DFT results

Q: What does LDA give for orthorhombic BaH₂?
A: The calculated max. energy gap near EF is 2.302 eV and the calculated HOMO-LUMO gap is 2.302 eV.